- non-crystalline Si0.548N0.452:H (38 at.% H, 1.779 g/cc): r²SCAN+rVV10 (remark: a learned potential made the glass) harmonic heat capacity at 100 K 0.271 J/(g K), harmonic heat capacity at 150 K 0.436 J/(g K), harmonic heat capacity at 200 K 0.594 J/(g K), harmonic heat capacity at 250 K 0.742 J/(g K), harmonic heat capacity at room temperature 0.873 J/(g K), harmonic heat capacity at 400 K 1.08 J/(g K)
- amorphous Ga78Sn22 oxide: r²SCAN+rVV10 (remark: a learned potential made the glass) harmonic heat capacity at 500 K 0.542 J/(g K), harmonic heat capacity at 600 K 0.561 J/(g K)
- non-crystalline silicon boron oxide (Si0.62B0.38O1.81): r²SCAN+rVV10 (remark: a learned potential made the glass) harmonic heat capacity at 500 K 1.04 J/(g K), harmonic heat capacity at 600 K 1.12 J/(g K)
- non-crystalline tin silicon indium oxide (Sn0.56Si0.23In0.21O1.895): r²SCAN+rVV10 (remark: a learned potential made the glass) harmonic heat capacity at 100 K 0.169 J/(g K), harmonic heat capacity at 150 K 0.252 J/(g K), harmonic heat capacity at 200 K 0.318 J/(g K), harmonic heat capacity at 250 K 0.369 J/(g K), harmonic heat capacity at room temperature 0.408 J/(g K), harmonic heat capacity at 400 K 0.461 J/(g K)
- non-crystalline tantalum zirconium hafnium oxide (Ta0.39Zr0.38Hf0.23O2.195): r²SCAN+rVV10 (remark: a learned potential made the glass) harmonic heat capacity at 100 K 0.136 J/(g K), harmonic heat capacity at 150 K 0.205 J/(g K), harmonic heat capacity at 200 K 0.259 J/(g K), harmonic heat capacity at 250 K 0.299 J/(g K), harmonic heat capacity at room temperature 0.329 J/(g K), harmonic heat capacity at 400 K 0.368 J/(g K)
- amorphous Si51B25Zn24 oxide: r²SCAN+rVV10 (remark: a learned potential made the glass; the cells have voids) harmonic heat capacity at 100 K 0.281 J/(g K), harmonic heat capacity at 150 K 0.408 J/(g K), harmonic heat capacity at 200 K 0.515 J/(g K), harmonic heat capacity at 250 K 0.604 J/(g K), harmonic heat capacity at room temperature 0.679 J/(g K), harmonic heat capacity at 400 K 0.795 J/(g K)
- non-crystalline Se-Ge-Te (31 at.% Ge and 17 at.% Te, balance Se): r²SCAN+rVV10 (remark: a learned potential made the glass) harmonic heat capacity at 100 K 0.203 J/(g K), harmonic heat capacity at 150 K 0.242 J/(g K), harmonic heat capacity at 200 K 0.261 J/(g K), harmonic heat capacity at 250 K 0.271 J/(g K), harmonic heat capacity at room temperature 0.277 J/(g K), harmonic heat capacity at 400 K 0.284 J/(g K)
- non-crystalline Te-Sb-Ge (33 at.% Sb and 31 at.% Ge, balance Te): r²SCAN+rVV10 (remark: a learned potential made the glass) harmonic heat capacity at 500 K 0.227 J/(g K), harmonic heat capacity at 600 K 0.228 J/(g K)
- amorphous Sc46Al33La21 oxide: r²SCAN+rVV10 (remark: a learned potential made the glass) harmonic heat capacity at 100 K 0.206 J/(g K), harmonic heat capacity at 150 K 0.330 J/(g K), harmonic heat capacity at 200 K 0.429 J/(g K), harmonic heat capacity at 250 K 0.503 J/(g K), harmonic heat capacity at room temperature 0.557 J/(g K), harmonic heat capacity at 400 K 0.627 J/(g K)
- non-crystalline lanthanum zirconium germanium oxide (La0.51Zr0.42Ge0.07O1.745): r²SCAN+rVV10 (remark: a learned potential made the glass) harmonic heat capacity at 100 K 0.177 J/(g K), harmonic heat capacity at 150 K 0.258 J/(g K), harmonic heat capacity at 200 K 0.317 J/(g K), harmonic heat capacity at 250 K 0.357 J/(g K), harmonic heat capacity at room temperature 0.386 J/(g K), harmonic heat capacity at 400 K 0.421 J/(g K)
- a-Ni-Hf-Al (35 at.% Hf and 13 at.% Al, balance Ni): DFT (r2SCAN) (remark: a learned potential made the glass; some cells are partly ordered) harmonic heat capacity at 500 K 0.253 J/(g K), harmonic heat capacity at 600 K 0.255 J/(g K)
- non-crystalline AlMgSrON (29.7 at.% Al, 11.2 at.% Mg, 7.8 at.% Sr, 27.2 at.% O and 24.1 at.% N): r²SCAN+rVV10 (remark: a learned potential made the glass) harmonic heat capacity at 100 K 0.227 J/(g K), harmonic heat capacity at 150 K 0.375 J/(g K), harmonic heat capacity at 200 K 0.501 J/(g K), harmonic heat capacity at 250 K 0.601 J/(g K), harmonic heat capacity at room temperature 0.679 J/(g K), harmonic heat capacity at 400 K 0.783 J/(g K)
- non-crystalline silicon aluminum sodium boron oxide (Si0.52Al0.2Na0.16B0.12O1.6): r²SCAN+rVV10 (remark: a learned potential made the glass) harmonic heat capacity at 100 K 0.308 J/(g K), harmonic heat capacity at 150 K 0.463 J/(g K), harmonic heat capacity at 200 K 0.592 J/(g K), harmonic heat capacity at 250 K 0.699 J/(g K), harmonic heat capacity at room temperature 0.789 J/(g K), harmonic heat capacity at 400 K 0.925 J/(g K)
- a-Co-B-Fe (16 at.% B and 15 at.% Fe, balance Co): DFT (r2SCAN) (remark: a learned potential made the glass) harmonic heat capacity at 500 K 0.467 J/(g K), harmonic heat capacity at 600 K 0.474 J/(g K)
- non-crystalline SiAlBSrON (23.6 at.% Si, 6.1 at.% Al, 5.7 at.% B, 5.3 at.% Sr, 38 at.% O and 21.4 at.% N): r²SCAN+rVV10 (remark: a learned potential made the glass) harmonic heat capacity at 100 K 0.224 J/(g K), harmonic heat capacity at 150 K 0.358 J/(g K), harmonic heat capacity at 200 K 0.475 J/(g K), harmonic heat capacity at 250 K 0.574 J/(g K), harmonic heat capacity at room temperature 0.657 J/(g K), harmonic heat capacity at 400 K 0.783 J/(g K)
- a-Ti-Ni (46 at.% Ni, balance Ti): DFT (r2SCAN) (remark: a learned potential made the glass; some cells are partly ordered) harmonic heat capacity at 500 K 0.459 J/(g K), harmonic heat capacity at 600 K 0.463 J/(g K)